- Ba3SrBe2As4 (Cm): PET-MAD-S 1.6 (machine-learned potential) VRH shear modulus G 24.17 GPa, VRH Young's modulus 59.98 GPa, ω$_{max}$(Γ) of the simulation cell 517.4 cm⁻¹, Sr$_{2}$BeAs$_{2}$–Ba$_{2}$BeAs$_{2}$ mixing energy (Cmc21 endmembers as reference) 6.382 meV per atom, Hill-averaged Poisson ratio 0.241, polycrystalline longitudinal sound velocity 3.929 km s⁻¹
- NbTiGe$_{2}$Si$_{2}$ (F222, no. 22): PET-MAD-S 1.6 (machine-learned potential) VRH shear modulus G 106.7 GPa, VRH Young's modulus 254.7 GPa, Hill-averaged Poisson ratio 0.194, polycrystalline longitudinal sound velocity 6.694 km s⁻¹, transverse sound velocity v$_{t}$ of the polycrystalline aggregate 4.126 km s⁻¹, Θ$_{D}$ (elastic) 548.1 K
- VAg$_{2}$BaS$_{4}$ (I222, no. 23): PET-OMat-S (machine-learned potential) VRH shear modulus G 14.64 GPa, VRH Young's modulus 38.90 GPa, Hill-averaged Poisson ratio 0.328, polycrystalline longitudinal sound velocity 3.534 km s⁻¹, transverse sound velocity v$_{t}$ of the polycrystalline aggregate 1.786 km s⁻¹, Θ$_{D}$ (elastic) 206.5 K
- ordered Ba$_{0.5}$Ca$_{0.5}$AgAs$_{0.5}$P$_{0.5}$ (C2/m, no. 12): PBEsol VRH shear modulus G 35.54 GPa, VRH Young's modulus 89.12 GPa, ω$_{max}$(Γ) of the simulation cell 273.3 cm⁻¹, BaCaAg$_{2}$As$_{2}$–BaCaAg$_{2}$P$_{2}$ mixing energy (P$\bar{3}$m1 endmembers as reference) 1.774 meV per atom, Hill-averaged Poisson ratio 0.254, polycrystalline longitudinal sound velocity 4.251 km s⁻¹